Crystal & Symmetry & Functional & net magnetization [μB per atom] \\
\hline
CuSnO3 & Pmma & PBEsol+SOC & 0.19 \\